Ti4MoC4 (I4/m, No. 87), (0 0 1) surface plane, 8.6 Å film
functional: HSEsol+SOC
N(E) within ~0.2 eV of E_F: 0.188 states/eV per atom

Mg7NiO8 (P4/mmm, No. 123), neutral Mg vacancy defect (site 1 of 4), 32-atom cell, from the pure elements
functional: r2SCAN
defect formation energy: 8.0 eV

Sr2ScZrO6 (P21/c)
functional: r2SCAN
closest atom–atom distance: 2.087 angstrom

Mg5ZnO6 (R32, No. 155), N replacing O (site 1 of 3), 1 in 24
functional: MACE-MPA-0 (machine-learned potential)
substitution energy: 5.7 eV

Ga6P4AsSb (P3m1, No. 156), neutral P vacancy defect (site 4 of 4), 36-atom cell, from the pure elements
functional: WC
remark: doubtful: it includes the strain energy of another functional's geometry
defect formation energy: 3.2 eV

TiPdGe (F-43m), neutral Ti-on-Ge antisite, 24-atom cell, from the pure elements
functional: LDA
defect formation energy: 3.1 eV

VMoN2 (P-6m2, No. 187)
functional: r²SCAN+D3(BJ)-ATM
volume per atom: 9 A^3/atom

ZrAgCu (P-6m2, No. 187), Nb replacing Zr, 1 in 12
functional: PBEsol
remark: doubtful
substitution energy: 0.6 eV

lanthana (R-3c, No. 167), (0001) surface plane, 5.1 Å film
functional: r2SCAN
specific surface energy: 1.0 J/m²

Zr2SnMo3Se12 (P312, No. 149)
functional: r²SCAN+rVV10
N(E) within ~0.4 eV of E_F: 0.435 states/eV per atom
spin polarisation of the electronic states near the Fermi level: 58.11 %
largest local magnetic moment (spin contribution): 1.753 μ_B

Ag3GaAl2 (Pmmn)
functional: optB86b-vdW
remark: doubtful: it includes the strain energy of another functional's geometry
ΔE_f: -0.1 eV per atom

Cd3HgZn2Se6 (Cm, No. 8)
functional: r²SCAN+rVV10
computed largest gap near E_F: 0.807 eV
computed energy separation between the highest filled and lowest empty states: 0.807 eV

CeIrGe3 (I4mm), (100) surface, 8.7 Å film
functional: r2SCAN
work function Φ: 4.2 eV

Mg2Ga2S5 (P-3m1, No. 164), nanosheet, 1 layer
functional: rVV10
computed bandgap energy: 1.2 eV

Zr2PdAl (P4/mmm, No. 123), (1 1 0) surface plane, 10.6 Å film
functional: PBEsol
work function Φ: 3.9 eV

SrYPt2Ga2 (C2/m, No. 12), neutral Pt vacancy defect, 24-atom cell
functional: r2SCAN
N(E) within ~0.4 eV of E_F: 0.588 states/eV per atom

Pt2S3Se, neutral S-on-Se antisite defect in a sheet, 36-atom cell
functional: HSE06
vertical distance between the top and bottom atoms: 2.822 angstrom
mean radial shift ⟨Δr⟩ of the defect's first neighbours (negative if inward): -0.008 angstrom
displacement d_max of the most displaced host atom: 0.039 angstrom

Hf3TaFe4 (P4/mmm, No. 123), (1 1 0) surface plane, 8.7 Å film
functional: PET-OMat-S (machine-learned potential)
specific surface energy: 2.1 J/m²

monoclinic RhBi2, (0 1 0) surface plane, 3.4 Å film
functional: WC
computed bandgap energy: 0.0 eV
experimental value: bulk RhBi2 (phase not stated): band gap 0 eV (a metal, no gap)

Li4CdN2 (C2/m, No. 12)
functional: PBEsol
computed bandgap energy: 0.6 eV

NbMoCu2Al8 (P312, No. 149)
functional: HSE06
N(E) within ~0.4 eV of E_F: 0.422 states/eV per atom

ScIrCoB2 (I-4m2)
functional: r²SCAN+rVV10
N(E) within ~0.4 eV of E_F: 0.442 states/eV per atom

YbGa (Pm-3m, No. 221)
functional: WC
N(E) within ~0.2 eV of E_F: 1.636 states/eV per atom
average v_F: 2.299 10⁵ m/s

Cs2IrFCl5 (I4mm), (100) surface, 7.1 Å film
functional: r2SCAN
net magnetization: 0.1 μB/atom

Ba2CoN2 (C2/m, No. 12), (0 1 0) surface plane, 11.2 Å film
functional: PBEsol
work function Φ: 2.5 eV

RhSbSe4, I replacing Se (next to 1 Rh and 2 Sb) in a sheet, 1 in 24
functional: PBEsol
substitution energy: 0.1 eV

Hf2Ta3VC6 (P3m1, No. 156), neutral Ta vacancy defect (site 2 of 3), 48-atom cell
functional: LDA
N(E) within ~0.4 eV of E_F: 0.294 states/eV per atom

Hf2Zn3In (Fmmm, No. 69), neutral Hf vacancy defect (next to 2 Hf, 4 In and 8 Zn), 36-atom cell
functional: r2SCAN
mean radial shift ⟨Δr⟩ of the defect's first neighbours (negative if inward): -0.007 angstrom
displacement d_max of the most displaced host atom: 0.194 angstrom

PdAgSn2, (11-20) film, about 10 Å thick
functional: HSE06
N(E) within ~0.2 eV of E_F: 0.346 states/eV per atom

barium hexaboride (Pm-3m, No. 221), (3 1 1) surface plane, 5.1 Å film
functional: PBEsol
specific surface energy: 2.3 J/m²

Au8Ag3Ga2 (Cmmm, No. 65)
functional: PET-OMat-S (machine-learned potential)
ΔE_f: -0.1 eV per atom

BaYb2NiO5 (Immm, No. 71)
functional: HSE06
remark: 4f moments left out
net magnetization: 0.2 μB/atom